[rVV10] monoclinic S3Sn2 (C2/m, monoclinic): maximum zone-centre vibrational frequency of the computational cell = 302.9 1/cm
[AM05] LaY3O8 (Cm): directionally averaged hole effective mass (harmonic mean) = 1.424 m_e, excess enthalpy over a mechanical mixture of Amm2 LaO2 and Amm2 YO2 = 6.028 meV atom⁻¹